Compound, Symmetry, Method, Remark, Result
orthorhombic PuRuB4, No. 55, r²SCAN, "metallic, and in good metals electrons carry most of the heat", Pugh's ductility index (B/G) 1.20; longitudinal sound velocity 6.79 km/s; shear wave velocity 4.27 km/s; Debye-averaged speed of sound 4.70 km/s; T_Debye 643 K; amorphous limit of the lattice thermal conductivity 1.8 W m⁻¹ K⁻¹
rhombohedral AlSnSe, No. 166, r2SCAN+rVV10, -, ε′(633 nm) 9.9; Im(ε) at 633 nm 2.4
monoclinic NiCrO(PO4), No. 15, r2SCAN+U, -, electron effective mass along a direction 5° from [10−1] 0.63 m_e; effective electron mass in the b direction 2.4 m_e; electron effective mass along a direction 9° from [101] 7.0 m_e
tetragonal BaMg2PtIn, No. 107, r²SCAN, -, interband imaginary permittivity ε″ at 3 eV 6.6; interband imaginary permittivity ε″ at 5 eV 4.4